Task: estimate the PBEsol on HSE06 geometries result for the model's 24 In atoms bonded to four As in the In0.5Ga0.5As in a stack of As-terminated In0.5Ga0.5As(001)/Al2O3 heterostructure (remark: atoms' shifts narrowly missed their lab check; one small model of the interface; the alloy is an ordered stand-in).
Answer: mean initial-state In 3d binding-energy shift (relative to the mean line inside the In0.5Ga0.5As) 0.02 eV, lowest initial-state In 3d binding-energy shift (relative to the mean line inside the In0.5Ga0.5As) -0.21 eV and highest initial-state In 3d binding-energy shift (relative to the mean line inside the In0.5Ga0.5As) 0.46 eV

Q: What does PBEsol on HSE06 geometries give for the model's 32 In atoms bonded to four As in the InAs in a stack of In-terminated InAs(001)/Al2O3 heterostructure (remark: atoms' shifts narrowly missed their lab check; one small model of the interface)?
A: The mean initial-state In 3d binding-energy shift (relative to the mean line inside the InAs) is 0.00 eV, the lowest initial-state In 3d binding-energy shift (relative to the mean line inside the InAs) is -0.10 eV and the highest initial-state In 3d binding-energy shift (relative to the mean line inside the InAs) is 0.14 eV.